According to LAK on r2SCAN geometries, a Ga atom (bonded to 4 O; 3.81 Å from the defect) at an O vacancy (charge 0; the missing O was bonded to 1 In and 1 Ga; nearest metals In at 1.6 Å, Ga at 1.6 Å, In at 3.2 Å, Zn at 3.6 Å and Ga at 3.8 Å) in amorphous InGaZnO4 of low density (4.75 g/cm³) (remark: such values missed their lab check; a learned potential made the glass) has a quadrupole coupling C_Q of ⁷¹Ga of 20.0 MHz.